First-principles data

Calculations on an O atom (bonded to 2 Si of the surface; one of 2 alike) of reacted O2 (split into 2 × O (on Si)) on chlorine-passivated Si0.5Ge0.5(100)-2×1 surface (one Cl on each dimer atom) (coverage 0.82 × 10¹⁴ cm⁻²) with r2SCAN on r2SCAN+rVV10 geometries (remark: one random arrangement of the alloy; other products may be lower) yield a Bader charge of O (ground state) of -1.63 e, a Bader charge of O (with the core hole, counting its charge) of -0.96 e, an adsorbate's gain of Bader electrons with the core hole (which overstates the charge transfer) of 0.33 and a range of the initial-state O 1s shifts over the like atoms (highest less lowest) of 0.06 eV.
With PBEsol on r2SCAN geometries, we obtain for one impact of a neutral 35 eV Ar atom on monolayer of WSe2 (incident along the normal, aimed at a point 0.1 Å from the highest atom, which is Se, on a line that passes 0.10 Å from Se at the top and 1.81 Å from W 1.7 Å below the top, slab at 0 K, at the moment of the greatest force on the projectile) (remark: not checked against measurements; one trajectory, not a mean) a potential energy (relative to the slab at rest and the projectile far away) of 22.80 eV.
With r2SCAN ΔSCF on r2SCAN+rVV10 geometries, we obtain for a surface O atom (bonded to Ir, and to S of the adsorbate; 0.9 Å above the adsorbate-free surface's top heavy atom) beside reacted SOCl2 (split into ClOS (on Ir and O) and Cl (on Ir)) on Ir(111)-(2×2)-O (θ = 1/4, fcc sites) (coverage 0.98 × 10¹⁴ cm⁻²) (remark: other products may be lower) a core-level O 1s binding energy (from the Fermi level, calibrated to one measured line) of 530.82 eV.
Calculations on a S–Cu defect pair (S_O–Cu_i) in m-HfO2 (charge +2, spin 1/2, on the O site with 3 Hf at a mean 2.08 Å, about C1 symmetry, nucleus: Hf with 7 O at 2.04 to 2.20 Å, 3.0 Å from the atom with the most spin) with DFT-HSE06 yield a net spin on the atom (in its Voronoi cell) of -0.002 electrons and a net d spin on the atom (in its PAW sphere) of -0.002 electrons.
With DFT-HSE06, we obtain for Sn on the P site in InAl3P4 (#215) (alloy with ordered site occupancies) (remark: a charge may not be stable; the host's gap may be too narrow; not checked against measurements) a transition level above valence band (+2/+1) of 0.14 eV and a transition level below conduction band (+2/+1) of 2.26 eV.
Calculations on initially bare tetragonal SrTiO3(001), SrO-ended, after replacing 2.5 O per nm² by S (1.21 nm² cell) with HSE06//r2SCAN+rVV10 yield a highest occupied level of the slab's upper half (relative to vacuum) of -6.01 eV and a lowest unoccupied level of the slab's upper half (relative to vacuum) of -2.93 eV.
Calculations on Ia-3 In2O3 containing 1.9×10²¹ Se atoms/cm³ in place of 4.17% of the O atoms (periodically repeated neutral dopants, lattice constants fixed at the undoped r2SCAN values, no SOC) with DFT-r2SCAN (remark: not checked against measurements) yield a theoretical mean energy of the second-lowest impurity band in the gap (above the valence band edge) of 0.70 eV, a theoretical bottom of the second-lowest impurity band in the gap (above the valence band edge) of 0.65 eV, a theoretical top of the second-lowest impurity band in the gap (above the valence band edge) of 0.77 eV, a filling of the second-lowest impurity band in the gap of 100 %, a share on Se of the second-lowest impurity band in the gap of 30 % and a share on Se's neighbors of the second-lowest impurity band in the gap of 8 %.
Calculations on the band of the up-and-down vibration of H bonded to three Ru (2 modes per cell) at the reacting site after the step H2 → H* + H* (H2 dissociates at a bond to H) on Ru(0001) covered by a quarter monolayer of hcp-hollow O in a (2×2) structure (cell area 1.0 nm²) with r2SCAN+rVV10 (remark: such values missed their lab check in r2SCAN+rVV10; the product may have lower forms) yield a harmonic wavenumber of the band's lowest mode of 1172 cm-1 and a harmonic wavenumber of the band's highest mode of 1194 cm-1.
Calculations on AlAs (F-43m) with Ge on 1.56% of the As sites (3.4×10²⁰ cm⁻³) (periodic array of neutral dopants, at the undoped r2SCAN lattice, no spin-orbit coupling) with LAK on r2SCAN geometries (remark: not checked against measurements; its carriers are neither clearly free nor bound; the valence band edge is ill-defined) yield a shift on doping of the lowest level into which the valence band edge splits (minority spin) of -0.163 eV, a spectral weight of the lowest level into which the valence band edge splits (minority spin) of 38 %, a shift on doping of the second-lowest level into which the valence band edge splits (minority spin) of 0.187 eV and a spectral weight of the second-lowest level into which the valence band edge splits (minority spin) of 61 %.
With DFT-HSE06, we obtain for a C–F defect pair (C_O–F_O) in HfZrO4 (#7) (polar orthorhombic phase, Hf and Zr in alternate (001) planes, charge 0, spin 1/2, on the O site with 1 Hf and 2 Zr at a mean 2.11 Å and the O site with 2 Hf and 2 Zr at a mean 2.19 Å, about C1 symmetry, nucleus: F with 2 Zr at 2.20 to 2.28 Å, 1 Hf at 2.26 Å and 1 O at 2.44 Å, part of the defect, 2.82 Å from the atom with the most spin) (remark: this charge is never the stable one) a net spin on the atom (in its Voronoi cell) of 0.001 electrons.
With CCSD(T)//ωB97X-D3(BJ), we obtain for the ligand-exchange pathway from TiF4 + SnCl4 to TiClF3 + SnCl3F in the gas phase (remark: not checked against measurements; its basis overbinds saddles with such heavy atoms, so the barrier is probably too low) a transition-state enthalpy at 298 K (relative to the separated reactants, singlet path, step 1 of 2) of 21.7 kJ/mol.
Calculations on polar orthorhombic (Pca21) Hf0.5Zr0.5O2 with Ca on 3.12% of the cation sites and W on 3.12% of the cation sites (zero external stress, random alloy modelled by one Hf15Zr15CaWO64 SQS) with DFT-PBEsol (remark: not checked against measurements) yield a lattice constant a of 5.247 Å, a lattice constant b of 5.038 Å and a lattice constant c of 5.064 Å.
With ωB97M-V//r2SCAN+rVV10, we obtain for the etch step *Al + *OH + HF(g) + HF(g) → *Al-F + HF(g) + H2O(g) (HF turning OH into H2O, with a second HF as the proton's relay) on hydroxylated α-Al2O3(0001), with 15.3 bridging OH per nm² (1.37 nm² cell) (remark: not checked against measurements) a reaction energy (from the separated reactants to the separated products, at the best site found) of -0.69 eV.
Calculations on H3PO4-induced splitting of Si(CH3)2(NH2)-NHSiH3 (SiCN model cluster) at its Si–N bond with H3O⁺ as co-reactant under aqueous conditions (microsolvated by 3 additional H2O, c(preassociated etchant) = 1 mol/L, associative path) with ωB97M-V/SMD//B3LYP-D4 (remark: this method missed its lab check; the change with temperature is unreliable; the vibrations don't confirm a saddle; ωB97M-V's Si-N barriers are far below those from measured etch rates) yield a Gibbs energy barrier at 80 °C (largest rise from the reactants or any minimum reached first) of 21.3 kJ/mol, a log10 of the Eyring rate per bond in s⁻¹ (80 °C, 1 mol/L of preassociated etchant) of 9.7, a Gibbs energy barrier at 160 °C (largest rise from the reactants or any minimum reached first) of 21.6 kJ/mol and a log10 of the Eyring rate per bond in s⁻¹ (160 °C, 1 mol/L of preassociated etchant) of 10.3.
With PBEsol on HSE06 geometries, we obtain for Mn on Ti's site in anatase TiO2 (I41/amd) (charge 0, spin 3/2, about D2d symmetry, nucleus: Ti with 6 O at 1.91 to 1.99 Å, 3.02 Å from the atom with the most spin, mean of 4 alike) (remark: hardly checked against measurements for such a metal) an isotropic ⁴⁷Ti hyperfine coupling a of -1.49 MHz and an axial ⁴⁷Ti hyperfine coupling b (A∥ = a + 2b) of -0.26 MHz.
Calculations on a N–N defect pair (N_O–N_O) in monoclinic ZrO2 (charge +1, at a 3-fold site of O, C1 symmetry, local vibrational mode: the only one, mainly a stretch of N-N) with RPBE at r2SCAN's lattice (remark: its lab check passed, but had no case like this) yield a harmonic wavenumber of 1135 cm-1.
Calculations on an ordered monolayer of the carboxylic acid C19H38O2 (R-COOH → RCOO* + ½ H2, R = octadecyl) on bare Nb(110) (3.72 molecules per nm², 2 per cell) with BEEF-vdW on rev-vdW-DF2 geometries (remark: not checked against measurements; a carboxylate has bent over, and binds through its carbon too) yield a reaction energy per molecule (from the uncoated surface and the gas, negative if favourable) of -3.89 eV.
Calculations on the aqueous cleavage of the Si-N bond of Si(OH)3-NHSiH3 (a cluster model of silicon nitride) by acid hydrolysis with H3O⁺ (2 further explicit waters, etchant at 1 mol/L, associative path) with PBE0-D3(BJ)/SMD//B3LYP-D4 (remark: this method missed its lab check; the change with temperature is unreliable; ωB97M-V's Si-N barriers are far below those from measured etch rates) yield a log10 of the Eyring rate per bond in s⁻¹ (80 °C, 1 mol/L of etchant) of 6.1 and a log10 of the Eyring rate per bond in s⁻¹ (160 °C, 1 mol/L of etchant) of 5.6.
With r2SCAN+rVV10//rev-vdW-DF2, we obtain for the reaction Mo(cyclo[CCHCHCHCH])(Cp)* → Mo(Cp)* + cyclo[CCHCHCHCH]* on Mo(111) (remark: the same calculation in rev-vdW-DF2 missed its lab check; an adsorbate's ring lies on the surface, and has nearly left its metal; the barrier may be far too high, as the path may not begin at the reactant's lowest pose) an activation barrier from the adsorbed reactant of 0.94 eV.
Calculations on the reaction Ge-Se + NH3 → Ge-NH2 + H-Se of one molecule with one Ge-Se bond in a-GeSe2 (at the TS for cleavage of one typical Ge–Se bond (length 2.35 Å, Ge–Se–Ge angle 107°, Ge center bound to 4 Se, departing Se to 2 Ge)) with r2SCAN+rVV10 (remark: a learned potential made the glass; the highest of 2 saddles) yield a Bader charge of the attacked Ge of 1.24 e, a Bader charge of the leaving Se of -0.42 e, a Bader charge of the molecule's N of -1.31 e and a Bader charge of the transferred H of 0.21 e.
Calculations on the aqueous cleavage of the Si-N bond of Si(OPO(OH)2)(OH)2-NHSiH3 (a cluster model of nitride in phosphoric acid) by HF with H3PO4 (microsolvated by 3 additional H2O, c(preassociated etchant) = 1 mol/L, associative path) with LC-ωPBE-D3(BJ)/SMD//B3LYP-D4 (remark: this method missed its lab check) yield a Gibbs energy of the reactant complex relative to the separated reactants (25 °C) of -5.6 kJ/mol, a Gibbs energy of the first transition state relative to the separated reactants (Si-O forms, 25 °C) of 15.9 kJ/mol, a Gibbs energy of the first intermediate relative to the separated reactants (adduct, 25 °C) of -21.1 kJ/mol, a Gibbs energy of the second transition state relative to the separated reactants (Si-F forms and H transfer, 25 °C) of 10.4 kJ/mol, a Gibbs energy of the second intermediate relative to the separated reactants (adduct, 25 °C) of -50.3 kJ/mol and a Gibbs energy of the third transition state relative to the separated reactants (Si-O breaks, 25 °C) of 3.2 kJ/mol.
Calculations on a C–Ga defect pair (C_Si–Ga_Si) in 4H-SiC (4H polytype, charge 0, Cs symmetry, local vibrational mode: the 2nd highest of 3, in a phonon gap) with HSE06 at r2SCAN's lattice (remark: its lab check passed, but had no case like this) yield a harmonic wavenumber of 715 cm-1.
With r2SCAN with HSE06 band edges, we obtain for a P interstitial in MgZn7Se8 (#216) (alloy with ordered site occupancies) (remark: a lower state may be missing; the host's gap may be too narrow) a transition level above valence band (+1/0) of 1.26 eV, a transition level below conduction band (+1/0) of 1.24 eV, a transition level above valence band (0/-1) of 1.68 eV and a transition level below conduction band (0/-1) of 0.81 eV.
With PBE0-D3(BJ)/SMD//B3LYP-D4, we obtain for the wet-etch reaction in which aqueous HF2⁻ breaks the Ge-Ge bond of germanium modeled as a Ge(OH)2F-GeH3 cluster (associative attack at 1 molar etchant, with 3 more water molecules included explicitly) (remark: this method missed its lab check; the vibrations don't confirm a saddle) a Gibbs energy of the first transition state relative to the separated reactants (Ge-F forms, 25 °C) of 31.8 kJ/mol.